{"compound": "ZrTiS4", "space_group": "C2/m", "system": "S vacancy, site 4i at 0.12 0 0.77, in the growth that favours it most", "method": "r2SCAN+rVV10 with HSE06 band edges", "remark": "further charges may be stable", "defect formation energy at mid-gap [eV]": 0.64}
{"compound": "AgCuIn₂S₄", "space_group": "I4̄, #82", "system": "(101) facet, S termination above In and, on the other side, Cu termination above S", "method": "r2SCAN", "average surface energy of the two slab faces [J/m^2]": 0.46, "isotropic part of the mean tensile surface stress [N/m]": 0.0}
{"compound": "niobium trisulfide-I", "space_group": "P1̄, #2", "system": "As_S defect, site 2i at 0.04 0.13 0.84", "method": "r2SCAN+rVV10 with HSE06 band edges", "unpaired-spin count for q = +1": 0.00, "unpaired-spin count for q = 0": 1, "unpaired-spin count for q = -1": 0.00}
{"compound": "ordered Hf₀.₅Zr₀.₅O₂", "space_group": "Pc, #7", "system": "Al_Zr-Y_Zr complex, an ordered alloy", "method": "HSE06", "metastable E(-1/0) - E_VBM [eV]": 1.68, "metastable E_CBM - E(-1/0) [eV]": 3.90, "metastable E(-2/-1) - E_VBM [eV]": 1.23, "metastable E_CBM - E(-2/-1) [eV]": 4.35}
{"compound": "MgGe₂O₅", "space_group": "P1̄, #2", "system": "electron trapped by its own lattice distortion", "method": "r2SCAN", "remark": "no self-trapped carrier was found", "energy gain of the trapped state over the delocalized state [eV]": 0.00}
{"compound": "Li2Mg2(SO4)3", "space_group": "Pbcn", "system": "C on O's site, site 8d at 0.18 0.17 0.74", "method": "r2SCAN with HSE06 band edges", "remark": "further charges may be stable", "unpaired-spin count for q = +1": 1, "unpaired-spin count for q = 0": 0.00, "unpaired-spin count for q = -1": 1, "unpaired-spin count for q = -2": 0.00}
{"compound": "Ag₃F₄", "space_group": "P6₃/m, #176", "system": "(0001) facet, Ag₃F₄ termination above Ag₃F₄", "method": "r2SCAN", "surface energy [J/m^2]": 0.35}
{"compound": "B2 RuGa", "space_group": "Pm-3m", "system": "(100) surface, ending in half a plane of Ga over Ru", "method": "r2SCAN", "outward relaxation of surface Ga atoms relative to the slab center [angstrom]": -0.25}
{"compound": "NbSeCl3", "space_group": "P2/c", "system": "interstitial H", "method": "r2SCAN+rVV10 with HSE06 band edges", "emission linewidth at room temperature for electron capture by the +1 charge state [eV]": 0.27}
{"compound": "ordered Mg₀.₂₅Zn₀.₇₅S", "space_group": "I4̄2m, #121", "system": "S_Zn defect, site 4d at 0 0.5 0.25", "method": "HSE06", "remark": "further charges may be stable", "E(-2/-1) - E_VBM [eV]": 2.44, "E_CBM - E(-2/-1) [eV]": 1.17}
{"compound": "LaZrNi₂Ge₂", "space_group": "P3̄m1, #164", "system": "(0001) facet, La termination above Ge", "method": "r2SCAN", "work function φ [eV]": 3.26}
{"compound": "ordered CdSe₀.₅S₀.₅", "space_group": "P3m1, #156", "system": "Li_Cd defect, site 1a at 0 0 0", "method": "DD-RSH-CAM", "remark": "further charges may be stable", "E(-1/+1) - E_VBM [eV]": 0.50, "E_CBM - E(-1/+1) [eV]": 1.76}